Compound & Symmetry & Theory & Result & observed \\
\hline
Li4Fe3VO8 & Cmm2 & r²SCAN+U & calculated Eg (direct) 1.24 eV & - \\
In3TaS4 & I-43m & DFT-HSE06 & calculated Eg (direct) 2.62 eV & - \\
CsSn2Cl5 & I4/mcm & DFT-r2SCAN & calculated Eg (direct) 3.43 eV & - \\
defect chalcopyrite CdIn2Se4 & - & DFT-HSE06 & calculated Eg (direct) 1.85 eV & smallest direct gap 1.49 eV (β, absorption edge) \\
TlInTeSe & Cm & DFT-HSE06 & calculated Eg (direct) 2.00 eV & - \\
AgCrF3 & C2/c & r²SCAN+U & calculated Eg (direct) 0.57 eV & - \\
Ba2Cu(PO4)2 & C2/m & DFT-HSE06 & calculated Eg (direct) 4.18 eV; mass per unit volume 4.19 g/cm3 & - \\
RbKNb2O6 & Imm2 & DFT-HSE06 & calculated Eg (direct) 4.08 eV; mass per unit volume 5.04 g/cm3 & - \\
BaO & I41md & r²SCANh & calculated Eg (direct) 3.71 eV; mass per unit volume 6.29 g/cm3 & BaO (NaCl type, Fm-3m): smallest direct gap 3.98 eV (single crystal, 2 K, direct gap at X point); BaO (cubic, Fm-3m): density 5.992 g/cm³ (single crystal, 298 K) \\
PbHfWO6 & Pc & DFT-HSE06 & calculated Eg (direct) 4.01 eV; mass per unit volume 9.17 g/cm3; energy relative to competing phases 113 meV atom⁻¹ & - \\
Y2CuMnO6 & P21/c & DFT-r2SCAN & calculated Eg (direct) 0.53 eV & - \\
Sr2SiP4 & I-42d & DFT-HSE06 & calculated Eg (direct) 1.57 eV & - \\